| Formula | Space group | System | Theory | Volume [Å³/atom] |
|---|---|---|---|---|
| Ga7N2P2As3 | R3m | -0.75% biaxial strain in the (0001) plane | HSE06 | 19 |
| Mg5ZnO6 | R32 | -1% biaxial strain in the (0001) plane | PET-OMat-S (machine-learned potential) | 11 |